Computed values

Compound	Symmetry	System	Method	Remark	¹¹⁵In isotropic hyperfine constant [MHz]	b(¹¹⁵In) (A∥ = a + 2b) [MHz]
bixbyite In2O3	Ia-3	Sc on In's site, charge +1, spin 1/2, on the In site with 6 O at a mean 2.19 Å, about C1 symmetry, nucleus: In with 6 O at 2.12 to 2.21 Å, 2.21 Å from the atom with the most spin	r2SCAN on HSE06 geometries	the isotropic part lacks core polarization	-119	-3.16
indium gallium zinc oxide	P2/m	zinc–zinc complex (ZnGa–ZnGa), Ga and Zn ordered in rows, charge -1, spin 1/2, about Cs symmetry, nucleus: In with 6 O at 2.16 to 2.21 Å, 3.28 Å from the atom with the most spin	PBEsol on HSE06 geometries	the isotropic part lacks core polarization	-17.3	0.14